First-principles data

LiRh3 in Imm2 | r2SCAN | superconducting gap 0.065 meV | London penetration depth 35 nm | coherence length 1200 nm | Sommerfeld coefficient with phonon enhancement 11 mJ/(K² mol of formula units) | states of both spins at Fermi level 0.81 per eV per atom | plasma energy 6.6 eV
gamma-SrRh2As2 | r2SCAN | superconducting gap 0.43 meV | gap spread 66 % | London penetration depth 62 nm | coherence length 140 nm | Sommerfeld coefficient with phonon enhancement 12 mJ/(K² mol of formula units) | states of both spins at Fermi level 0.59 per eV per atom